When La5Ga2 (001) (C2/c) (8.7 Å film) is calculated with PBEsol (remark: doubtful: the cells may differ in a second way, such as a distortion that only some of them made, so their differences needn't come from the stated change), the surface energy σ is 0.88 J m⁻². We ran BLYP on the (100) surface of AuCuIn (I4mm) (8.5 Å film) (remark: doubtful: it includes the strain energy of another functional's geometry) and found that its surface energy σ is 0.34 J m⁻².